{"formula": "rhombohedral Mn-Pt-Zn compound MnPt2Zn", "sg": "R-3m, rhombohedral", "xc": "DFT (r2SCAN)", "crystal density [g/cm3]": 14.52, "average nearest-neighbor distance [angstrom]": 2.663, "lattice parameter a [angstrom]": 4.351, "length of lattice vector c [angstrom]": 10.68, "average distance from the Pt site to its 8 nearest neighbors [angstrom]": 2.666}
{"formula": "monoclinic SnH2F2", "sg": "C2/c, monoclinic", "case": "at 4 gigapascals", "xc": "DFT (r2SCAN)", "computed direct gap E_g,dir [eV]": 5.775}
{"formula": "orthorhombic Ag2CdGeS2Se2", "sg": "Fmm2, orthorhombic", "xc": "MACE-MPA-0+D3(BJ) (machine-learned potential)", "remark": "without LO-TO splitting", "highest phonon wavenumber at q = 0 (without LO–TO splitting) [cm⁻¹]": 332}
{"formula": "orthorhombic La4AsTe3", "sg": "Cmmm, orthorhombic", "xc": "PET-MAD-S 1.6 (machine-learned potential)", "remark": "without LO-TO splitting", "highest phonon wavenumber at q = 0 (without LO–TO splitting) [cm⁻¹]": 157}
{"formula": "rhombohedral In4NAs2Sb", "sg": "R3m, rhombohedral", "xc": "DFT (r2SCAN)", "cell volume per atom [Å³/atom]": 26.6}
{"formula": "monoclinic lead selenide (Pb5Se7)", "sg": "C2/m, monoclinic", "xc": "hybrid DFT (HSE06)", "density of states within about 0.4 eV of the Fermi energy [states/eV per atom]": 0.314}
{"formula": "Al4Ni3Ag", "sg": "P-4m2", "case": "+0.8% uniaxial strain along [001]", "xc": "hybrid DFT (HSE06)", "computed E_gap [eV]": 0.00}
{"formula": "monoclinic yttrium indium nitride (Y5InN6)", "sg": "P2/m, monoclinic", "xc": "HSEsol", "computed direct gap E_g,dir [eV]": 1.581}